First-principles data

Q: What does r2SCAN+rVV10 give for C8H8DyNO9 [P-1, #2]?
A: The mean N Bader volume is 13.4 Å³, the mean H Bader volume is 3.6 Å³, the mean Dy Bader volume is 12.8 Å³, the mean C Bader volume is 7.8 Å³ and the mean O Bader volume is 16.2 Å³.

Q: What does r2SCAN give for In2MgF4 [I4/mmm, #139]?
A: The mean Mg Bader volume is 4.3 Å³, the mean In Bader volume is 27.5 Å³ and the mean F Bader volume is 14.1 Å³.

Q: What does r2SCAN give for Au2CaF8 [I422, #97]?
A: The mean Ca Bader volume is 11.6 Å³, the mean Au Bader volume is 16.8 Å³ and the mean F Bader volume is 14.4 Å³.

Task: estimate the r2SCAN result for InHg [R-3m, #166].
Answer: mean Hg Bader volume 27.9 Å³ and mean In Bader volume 23.6 Å³

Task: estimate the r2SCAN result for NaCePu2S4 [P2/m].
Answer: mean Na Bader volume 9.0 Å³, mean Ce Bader volume 21.1 Å³, mean Pu Bader volume 21.4 Å³ and mean S Bader volume 28.8 Å³

Task: estimate the r2SCAN result for LaNi2Ga [R-3m].
Answer: mean La Bader volume 22.9 Å³, mean Ni Bader volume 16.3 Å³ and mean Ga Bader volume 17.2 Å³

Task: estimate the r2SCAN+rVV10 result for Rb6I5Br [C2/m, #12].
Answer: mean Rb Bader volume 30.6 Å³, mean I Bader volume 63.9 Å³ and mean Br Bader volume 51.8 Å³

Task: estimate the r2SCAN result for RhV5Ge2 [P-4m2, #115].
Answer: mean V Bader volume 11.0 Å³, mean Rh Bader volume 17.6 Å³ and mean Ge Bader volume 16.7 Å³

Q: What does r2SCAN+U give for goethite (FeO(OH)) [Pnma]?
A: The mean Fe Bader volume is 7.7 Å³, the mean O Bader volume is 12.8 Å³ and the mean H Bader volume is 1.6 Å³.

Q: What does r2SCAN give for Co3Fe [P4/mmm, #123]?
A: The mean Fe Bader volume is 11.2 Å³ and the mean Co Bader volume is 11.1 Å³.

Q: What does r2SCAN give for In4AgPt [P4/mmm, #123]?
A: The mean Pt Bader volume is 25.7 Å³, the mean Ag Bader volume is 22.7 Å³ and the mean In Bader volume is 22.2 Å³.

Q: What does r2SCAN give for Al8Fe4Eu [I4/mmm, #139]?
A: The mean Eu Bader volume is 17.7 Å³, the mean Fe Bader volume is 19.4 Å³ and the mean Al Bader volume is 12.4 Å³.

Task: estimate the r2SCAN+rVV10 result for C5H6Cl2GaN [P-1, #2].
Answer: mean N Bader volume 13.1 Å³, mean H Bader volume 6.9 Å³, mean Ga Bader volume 12.2 Å³, mean C Bader volume 10.7 Å³ and mean Cl Bader volume 33.7 Å³

Task: estimate the r2SCAN result for Hf2AsP [P63/mmc].
Answer: mean Hf Bader volume 13.6 Å³, mean As Bader volume 25.2 Å³ and mean P Bader volume 22.4 Å³

Q: What does r2SCAN give for La3Ga3Al2 [Cmcm]?
A: The mean La Bader volume is 25.7 Å³, the mean Ga Bader volume is 29.9 Å³ and the mean Al Bader volume is 19.0 Å³.

Q: What does r2SCAN give for MnSr3N4 [P1, #1]?
A: The mean Sr Bader volume is 17.9 Å³, the mean Mn Bader volume is 8.1 Å³ and the mean N Bader volume is 17.5 Å³.

Q: What does r2SCAN give for Ir6RhFe [P4/mmm, #123]?
A: The mean Fe Bader volume is 9.1 Å³, the mean Rh Bader volume is 12.6 Å³ and the mean Ir Bader volume is 15.0 Å³.

Q: What does r2SCAN give for Sc4Sb2AsSe [P2/m, #10]?
A: The mean Sc Bader volume is 11.8 Å³, the mean Sb Bader volume is 36.6 Å³, the mean As Bader volume is 31.8 Å³ and the mean Se Bader volume is 30.7 Å³.

Task: estimate the r2SCAN+U result for Rb2Cr2O9As2 [Pnma, #62].
Answer: mean Rb Bader volume 26.5 Å³, mean Cr Bader volume 7.7 Å³, mean As Bader volume 7.8 Å³ and mean O Bader volume 15.4 Å³

Task: estimate the r2SCAN+U result for MgV6O15 [P1].
Answer: mean Mg Bader volume 5.7 Å³, mean V Bader volume 6.8 Å³ and mean O Bader volume 13.9 Å³

Task: estimate the r2SCAN+rVV10 result for PuSe2Cl4 [P-1, #2].
Answer: mean Pu Bader volume 18.7 Å³, mean Se Bader volume 30.2 Å³ and mean Cl Bader volume 32.1 Å³

Task: estimate the r2SCAN+U result for Mn4LiCs11O16 [I-42m, #121].
Answer: mean Cs Bader volume 33.9 Å³, mean Li Bader volume 3.3 Å³, mean Mn Bader volume 7.7 Å³ and mean O Bader volume 17.4 Å³

Task: estimate the r2SCAN+rVV10 result for ErCsSe2 [R-3m, #166].
Answer: mean Cs Bader volume 36.1 Å³, mean Er Bader volume 15.8 Å³ and mean Se Bader volume 36.4 Å³

Task: estimate the r2SCAN+rVV10 result for RuLa3Te2 [I4/mmm, #139].
Answer: mean La Bader volume 24.1 Å³, mean Ru Bader volume 34.2 Å³ and mean Te Bader volume 41.6 Å³

Task: estimate the r2SCAN+rVV10 result for KYMnS3 [Cmcm].
Answer: mean K Bader volume 21.4 Å³, mean Y Bader volume 14.3 Å³, mean Mn Bader volume 12.9 Å³ and mean S Bader volume 32.8 Å³

Q: What does r2SCAN give for FrLi5B2O6 [C2/c, #15]?
A: The mean Fr Bader volume is 40.9 Å³, the mean Li Bader volume is 3.0 Å³, the mean B Bader volume is 1.7 Å³ and the mean O Bader volume is 17.7 Å³.

Task: estimate the r2SCAN result for CaZn2AlSi [I-4m2].
Answer: mean Ca Bader volume 13.9 Å³, mean Zn Bader volume 20.4 Å³, mean Al Bader volume 12.7 Å³ and mean Si Bader volume 23.2 Å³

Q: What does r2SCAN+U give for V2GaO5 [C2/c, #15]?
A: The mean Ga Bader volume is 8.7 Å³, the mean V Bader volume is 7.9 Å³ and the mean O Bader volume is 14.1 Å³.

Task: estimate the r2SCAN result for IrRu3 [P63/mmc, #194].
Answer: mean Ru Bader volume 13.1 Å³ and mean Ir Bader volume 15.3 Å³

Q: What does r2SCAN give for PaTeClO6 [Imma, #74]?
A: The mean Pa Bader volume is 16.5 Å³, the mean Te Bader volume is 8.4 Å³, the mean Cl Bader volume is 30.3 Å³ and the mean O Bader volume is 15.8 Å³.

Task: estimate the r2SCAN result for SnTiHf [P4/nmm, #129].
Answer: mean Hf Bader volume 17.8 Å³, mean Ti Bader volume 14.0 Å³ and mean Sn Bader volume 30.0 Å³

Q: What does r2SCAN+rVV10 give for ThTl2I4Br2 [C2/m, #12]?
A: The mean Tl Bader volume is 35.7 Å³, the mean Th Bader volume is 22.0 Å³, the mean I Bader volume is 48.0 Å³ and the mean Br Bader volume is 40.2 Å³.